Q: What does DFT (r2SCAN) give for Ca₃MgBi₂I₂ (space group No. 9)?
A: The K0 is 22 GPa.

Task: estimate the DFT (r2SCAN) result for Ti₂CuGa₅ (space group No. 123).
Answer: K0 122 GPa

Q: What does r²SCAN+U give for NaCrMo₂O₈ (space group No. 15)?
A: The K0 is 41 GPa.

Q: What does DFT (r2SCAN) give for Sc2Zr10Ga4C7Br (space group R3m)?
A: The K0 is 136 GPa.

Q: What does DFT (PBEsol) give for TiTa₁₅Pt₁₆Ga₁₆ (space group No. 217)?
A: The K0 is 191 GPa.

Task: estimate the DFT (r2SCAN) result for ZnAl₂SiP₄ (space group No. 121).
Answer: K0 92 GPa

Task: estimate the r²SCAN+rVV10 result for Ca₂BiBr (space group No. 141).
Answer: K0 30 GPa

Q: What does DFT (r2SCAN) give for Ni₂CuAl₅ (space group No. 166)?
A: The K0 is 128 GPa.

Task: estimate the DFT (r2SCAN) result for Zr₃₆Cd₁₈N₁₉ (space group No. 38).
Answer: K0 134 GPa

Task: estimate the r²SCAN+rVV10 result for ordered InAs₀.₂₅P₀.₇₅ (space group No. 215).
Answer: K0 68 GPa

Task: estimate the DFT (r2SCAN) result for C49 zirconium disilicide.
Answer: K0 131 GPa

Task: estimate the DFT (r2SCAN) result for LuY9Co8Al6 (space group Pm).
Answer: K0 71 GPa